Computed values

Crystal; Symmetry; Method; Result
HfSe2IBr; C2, No. 5; r²SCAN+D3(BJ); "average distance from I to its 2 nearest neighbors 2.952 angstrom; average distance from Br to its 2 nearest neighbors 2.782 angstrom"
Ag2BrICl2; P1, No. 1; r²SCAN+D3(BJ); average distance from I to its 2 nearest neighbors 2.767 angstrom
K2Ca2IBr5; Amm2; hybrid DFT (HSE06); average distance from I to its 2 nearest neighbors 3.131 angstrom
HfSe2I2; C2/m, No. 12; r²SCAN+D3(BJ); average distance from I to its 2 nearest neighbors 2.983 angstrom
CdI3; C2, No. 5; DFT (PBEsol); average distance from I to its 2 nearest neighbors 2.832 angstrom
Cs2Pb2I2Cl3Br; Amm2; DFT (r2SCAN); average distance from I to its 2 nearest neighbors 3.192 angstrom
IrCdRbI3BrCl2; P1, No. 1; hybrid DFT (HSE06); average distance from I to its 2 nearest neighbors 2.800 angstrom